La diffusion via vacancies in hexagonal TaSi₂ [P6₂22] (on Si's site, paired with a vacancy of Si) was studied in optB86b-vdW on r2SCAN geometries (remark: not checked against measurements), where its solute-vacancy binding energy (positive if they attract) equals 2.81 eV.
Within PBEsol on r2SCAN geometries, Rh diffusion via vacancies in hexagonal NbSi₂ [P6₂22] (on Si's site, paired with a vacancy of Si) (remark: not checked against measurements) is found to have a solute-vacancy binding energy (positive if they attract) of 0.57 eV.
Fe migration by the vacancy mechanism in Ni2Al3 [P-3m1] (on Ni's site, paired with a vacancy of Ni) was studied in optB86b-vdW on r2SCAN geometries (remark: not checked against measurements), where its solute-vacancy binding energy (positive if they attract) equals 0.11 eV.
Within r2SCAN, Nb diffusion via vacancies in cubic NiAl [Pm-3m] (on Al's site, paired with a vacancy of Al) (remark: not checked against measurements; in the lowest pair an atom of Ni has filled the Al vacancy and left its own site empty) is found to have a solute-vacancy binding energy (positive if they attract) of 0.35 eV.
Within RPBE on r2SCAN geometries, K diffusion via vacancies in cubic RuTi [Pm-3m] (on Ti's site, paired with a vacancy of Ti) (remark: not checked against measurements; may not be converged with the cell's size) is found to have a solute-vacancy binding energy (positive if they attract) of 0.15 eV.
Ga diffusion via vacancies in cubic ScAl [Pm-3m] (on Al's site, paired with a vacancy of Al) was studied in PBEsol on r2SCAN geometries (remark: not checked against measurements), where its solute-vacancy binding energy (positive if they attract) equals 0.09 eV.
Within optB86b-vdW on r2SCAN geometries, Ti-vacancy-assisted migration of Ti-site Bi in tetragonal Ti₂CN [I4₁/amd] (an ordered alloy) (remark: not checked against measurements) is found to have a solute-vacancy binding energy (positive if they attract) of 0.39 eV.
Ca diffusion via vacancies in cubic RuAl [Pm-3m] (on Al's site, paired with a vacancy of Al) was studied in r2SCAN (remark: not checked against measurements; the vacancy wasn't relaxed in its final electronic state; in the lowest pair an atom of Ru has filled the Al vacancy and left its own site empty), where its solute-vacancy binding energy (positive if they attract) equals 0.69 eV.
Within optB86b-vdW on r2SCAN geometries, Nb diffusion via vacancies in tetragonal Ru₂Al₃ [I4/mmm] (starting from Nb on Ru's site and a vacancy of Ru, whose lowest pair has Nb moved to Al's site) (remark: not checked against measurements; the host rearranges differently round the pair and the lone vacancy) is found to have a solute-vacancy binding energy (positive if they attract) of 0.18 eV.
Ag diffusion via vacancies in hexagonal Pd₂Si [P-62m] (on Pd's site, paired with a vacancy of Pd) was studied in optB86b-vdW on r2SCAN geometries (remark: not checked against measurements), where its solute-vacancy binding energy (positive if they attract) equals 0.09 eV.